tetragonal ordered Si0.75Ge0.25 in P-4m2 by GGA-PBE => shear modulus (Hill average) 59.95 GPa, Young's modulus (Hill average) 144.5 GPa, energy of mixing from Si and Ge in the Fd-3m structure 23.77 meV/atom, Poisson's ratio (Hill average) 0.205, longitudinal speed of sound in a polycrystal 7.252 km/s, transverse speed of sound in a polycrystal 4.418 km/s
monoclinic ordered Hg0.6Cd0.4Se0.2Te0.8 in Cm by Stillinger-Weber (force field) => shear modulus (Hill average) 17.55 GPa, Young's modulus (Hill average) 46.49 GPa, highest zone-centre vibration of the computed cell 227.1 cm⁻¹, Poisson's ratio (Hill average) 0.325, longitudinal speed of sound in a polycrystal 3.059 km/s, transverse speed of sound in a polycrystal 1.559 km/s
GeSiO4 in Pmmm by GGA-PBEsol => shear modulus (Hill average) 165.2 GPa, Young's modulus (Hill average) 409.2 GPa
tetragonal Al4Ni2CoPt in P4mm by SevenNet-l3i5 (machine-learned potential) => shear modulus (Hill average) 42.80 GPa, Young's modulus (Hill average) 118.5 GPa, highest zone-centre vibration of the computed cell 368.0 cm⁻¹, energy of mixing from PtNi3Al4 and PtCo3Al4 in the P4/mmm structure -0.038 meV/atom
monoclinic HfSiN2O in Cm by MACE-MPA-0 (machine-learned potential) => shear modulus (Hill average) 58.71 GPa, Young's modulus (Hill average) 146.3 GPa, highest zone-centre vibration of the computed cell 875.8 cm⁻¹, Poisson's ratio (Hill average) 0.246, longitudinal speed of sound in a polycrystal 5.472 km/s, transverse speed of sound in a polycrystal 3.177 km/s
BaSrZr2O6 in I-42m by rigid-ion Morse (force field) => shear modulus (Hill average) 97.78 GPa, Young's modulus (Hill average) 243.2 GPa, elastic constant C11 252.7 GPa, elastic constant C12 99.60 GPa, elastic constant C13 87.89 GPa, elastic constant C33 387.3 GPa
monoclinic NiRuSi2 in P21 by MACE-MPA-0+D3(BJ) (machine-learned potential) => shear modulus (Hill average) 96.38 GPa, Young's modulus (Hill average) 255.1 GPa, Poisson's ratio (Hill average) 0.323, longitudinal speed of sound in a polycrystal 6.959 km/s, transverse speed of sound in a polycrystal 3.557 km/s, elastic Debye temperature 521.6 K
CuAu-ordered Al0.5In0.5As by GGA-PBE => shear modulus (Hill average) 31.73 GPa, Young's modulus (Hill average) 80.43 GPa, energy of mixing from InAs and AlAs in the F-43m structure 15.83 meV/atom, Poisson's ratio (Hill average) 0.268, longitudinal speed of sound in a polycrystal 4.663 km/s, transverse speed of sound in a polycrystal 2.627 km/s